A Ga atom (neighbours O at 1.84, 1.88 and 1.91 Å; H at 1.54 Å; nearest metal Zn at 2.79 Å; 1.54 Å from the defect) at an O vacancy holding one H (charge -1; as H on metal; the missing O was bonded to 3 Ga; nearest metals Ga at 1.5 Å, Ga at 1.9 Å, Ga at 2.0 Å, Zn at 2.5 Å and Zn at 3.4 Å) in a-Ga-Zn-O (cation ratio Ga:Zn = 1:2) was studied in r²SCAN (remark: such values missed their lab check; a learned potential made the glass; it may ionize in a larger cell; metals trap two of the electrons, and in HSE06 such forms are almost never as stable as charge +1), where its nuclear quadrupole coupling constant C_Q of ⁷¹Ga equals -28.5 MHz and its asymmetry parameter of the nuclear quadrupole interaction equals 0.19.

A Ga atom (bonded to 4 O at 1.84 to 1.86 Å) in a-Ga-Zn-O (cation ratio Ga:Zn = 5:1) (defect-free, quenched sample 6) was studied in LAK on r2SCAN geometries (remark: such values missed their lab check; a learned potential made the glass), where its nuclear quadrupole coupling constant C_Q of ⁷¹Ga equals 16.6 MHz.

Within HSE06 on r2SCAN geometries, a Ga atom (bonded to 4 O; 3.79 Å from the defect) at an O vacancy holding two H (charge 0; as two H on metals; the missing O was bonded to 2 Ga and 1 Zn; nearest metals Ga at 1.8 Å, Ga at 2.1 Å, Zn at 2.1 Å, Ga at 3.5 Å and Zn at 3.7 Å) in a-Ga-Zn-O (cation ratio Ga:Zn = 1:1) (remark: such values missed their lab check; a learned potential made the glass) is found to have a nuclear quadrupole coupling constant C_Q of ⁷¹Ga of 22.0 MHz.

A Ga atom (bonded to 4 O at 1.79 to 1.89 Å) in a-In-Ga-O (cation ratio In:Ga = 3:1) (defect-free, quenched sample 5) was studied in r2SCAN with semicore states (remark: such values missed their lab check; a learned potential made the glass), where its nuclear quadrupole coupling constant C_Q of ⁷¹Ga equals -16.2 MHz.

Within r²SCAN, a Ga atom (bonded to 4 O; to 5 O without the defect; 2.21 Å from the defect) at an O vacancy holding one H (charge -1; as H on metal; the missing O was bonded to 3 Ga; nearest metals Ga at 1.9 Å, Ga at 2.0 Å, Ga at 2.2 Å, Ga at 3.0 Å and Ga at 3.2 Å) in amorphous Ga2O3 (remark: such values missed their lab check; a learned potential made the glass; metals trap two of the electrons) is found to have a nuclear quadrupole coupling constant C_Q of ⁷¹Ga of 24.2 MHz and an asymmetry parameter of the nuclear quadrupole interaction of 0.68.

A Ga atom (neighbours O at 1.83, 1.83, 1.85 and 1.88 Å; nearest metal Ga at 2.88 Å; 1.93 Å from the defect) at an O vacancy (charge +2; the missing O was bonded to 2 Ga and 1 Zn; nearest metals Ga at 1.9 Å, Ga at 2.2 Å, Zn at 2.5 Å, Ga at 3.4 Å and Ga at 3.5 Å) in amorphous Ga-Zn oxide (Ga:Zn = 2:1) was studied in r²SCAN (remark: such values missed their lab check; a learned potential made the glass; the sign means little, as η is near 1), where its nuclear quadrupole coupling constant C_Q of ⁷¹Ga equals -23.1 MHz and its asymmetry parameter of the nuclear quadrupole interaction equals 0.90.

Within HSE06 on r2SCAN geometries, a Ga atom (bonded to 4 O; 3.65 Å from the defect) at interstitial H (charge +1; as a hydroxyl; nearest metals Ga at 2.5 Å, In at 2.6 Å, Ga at 2.6 Å, Ga at 2.7 Å and In at 2.8 Å) in a-In-Ga-O (cation ratio In:Ga = 1:1) (remark: such values missed their lab check; a learned potential made the glass; includes a lasting rearrangement of the glass) is found to have a nuclear quadrupole coupling constant C_Q of ⁷¹Ga of -8.7 MHz.

Within r2SCAN with semicore states, a Ga atom (bonded to 5 O at 1.88 to 1.98 Å) in amorphous multicomponent oxide with In, Ga and Zn cations in a mole ratio of 1:4:1 (defect-free, quenched sample 4) (remark: such values missed their lab check; a learned potential made the glass; the sign means little, as η is near 1) is found to have a nuclear quadrupole coupling constant C_Q of ⁷¹Ga of -16.3 MHz.

A Ga atom (bonded to 4 O at 1.83 to 1.89 Å) (the lower in coupling of 2 such) in amorphous multicomponent oxide with In, Ga and Zn cations in a mole ratio of 1:3:2 (defect-free, quenched sample 8) was studied in r2SCAN with semicore states (remark: such values missed their lab check; a learned potential made the glass), where its nuclear quadrupole coupling constant C_Q of ⁷¹Ga equals -8.4 MHz.

Within r2SCAN with semicore states, a Ga atom (bonded to 4 O at 1.83 to 1.84 Å) in amorphous multicomponent oxide with In, Ga and Zn cations in a mole ratio of 1:2:1 (defect-free, quenched sample 8) (remark: such values missed their lab check; a learned potential made the glass; the sign means little, as η is near 1) is found to have a nuclear quadrupole coupling constant C_Q of ⁷¹Ga of -3.6 MHz.

A Ga atom (bonded to 5 O at 1.88 to 2.00 Å) in amorphous multicomponent oxide with In, Ga and Zn cations in a mole ratio of 3:2:1 (defect-free, quenched sample 8) was studied in r2SCAN with semicore states (remark: such values missed their lab check; a learned potential made the glass), where its nuclear quadrupole coupling constant C_Q of ⁷¹Ga equals 8.9 MHz.

Within HSE06 on r2SCAN geometries, a Ga atom (bonded to 4 O; 3.46 Å from the defect) at an O vacancy with one H 2.9 Å away (charge -1; as H on metal; the missing O was bonded to 4 Ga; the metals nearest to the vacant site are Ga at 1.4 Å, Ga at 1.5 Å, Ga at 2.4 Å, Ga at 3.5 Å and Ga at 3.8 Å) in a-In-Ga-O (cation ratio In:Ga = 1:5) (remark: such values missed their lab check; a learned potential made the glass; metals trap two of the electrons, and in HSE06 such forms are almost never as stable as charge +1) is found to have a nuclear quadrupole coupling constant C_Q of ⁷¹Ga of 29.4 MHz.

A Ga atom (bonded to 4 O at 1.82 to 1.87 Å) in amorphous multicomponent oxide with In, Ga and Zn cations in a mole ratio of 2:1:3 (defect-free, quenched sample 5) was studied in r2SCAN with semicore states (remark: such values missed their lab check; a learned potential made the glass), where its nuclear quadrupole coupling constant C_Q of ⁷¹Ga equals -17.7 MHz.

A Ga atom (bonded to 5 O; to 4 O without the defect; 2.50 Å from the defect) at interstitial H (charge -1; as a hydroxyl; nearest metals Ga at 2.5 Å, In at 2.5 Å, In at 2.9 Å, In at 2.9 Å and Ga at 2.9 Å) in a-In-Ga-O (cation ratio In:Ga = 2:1) was studied in r²SCAN (remark: such values missed their lab check; a learned potential made the glass; metals trap two of the electrons, and in HSE06 such forms are almost never as stable as charge +1; includes a lasting rearrangement of the glass), where its nuclear quadrupole coupling constant C_Q of ⁷¹Ga equals 11.0 MHz and its asymmetry parameter of the nuclear quadrupole interaction equals 0.74.

A Ga atom (bonded to 5 O; 3.10 Å from the defect) at interstitial H (charge +1; as a hydroxyl; nearest metals Ga at 2.3 Å, In at 2.7 Å, Ga at 3.1 Å, In at 3.3 Å and Ga at 3.3 Å) in a-In-Ga-O (cation ratio In:Ga = 1:2) was studied in r²SCAN (remark: such values missed their lab check; a learned potential made the glass), where its nuclear quadrupole coupling constant C_Q of ⁷¹Ga equals -21.6 MHz and its asymmetry parameter of the nuclear quadrupole interaction equals 0.41.

Within r²SCAN, a Ga atom (neighbours O at 1.79, 1.83, 1.89 and 1.93 Å; nearest metal Zn at 3.16 Å; 2.5 Å from the defect) at interstitial H (charge +1; as a hydroxyl; nearest metals Ga at 2.5 Å, Zn at 2.6 Å, In at 3.0 Å, Zn at 3.0 Å and Zn at 3.1 Å) in amorphous multicomponent oxide with In, Ga and Zn cations in a mole ratio of 1:3:6 (remark: such values missed their lab check; a learned potential made the glass) is found to have a nuclear quadrupole coupling constant C_Q of ⁷¹Ga of 17.1 MHz and an asymmetry parameter of the nuclear quadrupole interaction of 0.59.

A Ga atom (bonded to 4 O; 2.64 Å from the defect) at interstitial H (charge -1; as H on metal; nearest metals Ga at 1.8 Å, In at 1.9 Å, Ga at 2.6 Å, In at 2.8 Å and Zn at 3.5 Å) in InGaZnO<sub>4</sub> (amorphous, quench rate = 3 K/ps) was studied in HSE06 on r2SCAN geometries (remark: such values missed their lab check; a learned potential made the glass; usually not the lowest form at this charge; includes a lasting rearrangement of the glass), where its nuclear quadrupole coupling constant C_Q of ⁷¹Ga equals -21.9 MHz.

Within HSE06 on r2SCAN geometries, a Ga atom (with a share of the trapped electrons; neighbours O at 1.89, 1.89 and 1.93 Å; nearest metal Ga at 2.45 Å; 4.5 Å from the defect) at interstitial H (charge -1; as a hydroxyl; nearest metals Zn at 2.5 Å, In at 2.6 Å, In at 2.6 Å, Ga at 2.6 Å and In at 2.9 Å) in amorphous multicomponent oxide with In, Ga and Zn cations in a mole ratio of 3:1:1 (remark: such values missed their lab check; a learned potential made the glass; metals trap two of the electrons, and in HSE06 such forms are almost never as stable as charge +1; includes a lasting rearrangement of the glass) is found to have a nuclear quadrupole coupling constant C_Q of ⁷¹Ga of -17.5 MHz and an asymmetry parameter of the nuclear quadrupole interaction of 0.37.

Within LAK on r2SCAN geometries, a Ga atom (bonded to 5 O at 1.84 to 2.29 Å) (the higher in coupling of 2 such) in amorphous multicomponent oxide with In, Ga and Zn cations in a mole ratio of 2:3:1 (defect-free, quenched sample 7) (remark: such values missed their lab check; a learned potential made the glass) is found to have a nuclear quadrupole coupling constant C_Q of ⁷¹Ga of 18.6 MHz.

A Ga atom (bonded to 4 O; 2.94 Å from the defect) at an O vacancy holding two H (charge +2; as one H on metal and a hydroxyl; the missing O was bonded to 3 In and 1 Zn; nearest metals Zn at 1.9 Å, In at 2.1 Å, In at 2.2 Å, Ga at 3.7 Å and In at 3.8 Å) in amorphous multicomponent oxide with In, Ga and Zn cations in a mole ratio of 2:1:2 was studied in HSE06 on r2SCAN geometries (remark: such values missed their lab check; a learned potential made the glass), where its nuclear quadrupole coupling constant C_Q of ⁷¹Ga equals -10.9 MHz.

A Ga atom (bonded to 4 O; 3.75 Å from the defect) (the lower in coupling of 2 such) at an O vacancy holding one H (charge -1; as H on metal; the missing O was bonded to 2 In and 1 Ga; nearest metals In at 2.0 Å, In at 2.1 Å, Ga at 2.1 Å, Zn at 2.7 Å and Zn at 3.2 Å) in amorphous multicomponent oxide with In, Ga and Zn cations in a mole ratio of 2:1:1 was studied in r²SCAN (remark: such values missed their lab check; a learned potential made the glass; it may ionize in a larger cell; metals trap two of the electrons, and in HSE06 such forms are almost never as stable as charge +1), where its nuclear quadrupole coupling constant C_Q of ⁷¹Ga equals -5.1 MHz and its asymmetry parameter of the nuclear quadrupole interaction equals 0.49.